When As2SiSr [I-42d, No. 122] is calculated with DFT (LDA), the average electron effective mass is 0.37 mₑ.